Computed values

Q: What does PBEsol+D3 give for monoclinic InAl2GaBAs5 [Cm] (biaxially strained by +1% in the (001) plane)?
A: The theoretical energy gap is 0.5 eV.

Task: estimate the DD-RSH-CAM result for trigonal Sr2CdO3 [P-3m1].
Answer: theoretical energy gap 4.6 eV

Q: What does MS1 give for tetragonal LaPtSn2Si [I4mm]?
A: The theoretical energy gap is 0.0 eV.

Q: What does DFT-HSE06 give for tetragonal AgScGeO4 [I-4]?
A: The theoretical energy gap is 3.7 eV.

Task: estimate the TASK result for Hg5SSe2Te2 [R3m].
Answer: theoretical energy gap 0.0 eV

Task: estimate the MS2 result for tetragonal CaCuSiGe2 [I4mm].
Answer: theoretical energy gap 0.0 eV

Q: What does r²SCAN50+SOC give for tetragonal Cs2HgGeSe4 [I-42m] (-3.6% strain applied along the [110] axis)?
A: The theoretical energy gap is 4.7 eV.

Task: estimate the r²SCAN+SOC result for cubic V6WGe [Pm-3].
Answer: theoretical energy gap 0.0 eV